Calculated properties

formula; case; method; remark; slab HOMO energy vs. vacuum before the reaction step [eV]; position of the slab's lowest empty level prior to reaction, with the vacuum level set to zero [eV]; Δμ⊥ per cell (initial surface → TS, outward positive) [e Å]
a-SiO2 with a free-OH surface coverage of 1.4 groups/nm²; etch step (*O)3SiF + H2O(g) → (*O)2SiF(OH) + *OH (H2O breaking the Si-O back bond), 1.45 nm² slab cell, reaction at the Si with starting bonds of 1.58 Å to F and 1.63, 1.63 and 1.65 Å to O, of which the 1.65 Å one is cleaved; r²SCAN+rVV10; "one patch of a glass that a learned potential made; one site of one small amorphous model; the surface is metastable, as it has a lower form"; -8.04; -2.21; 0.19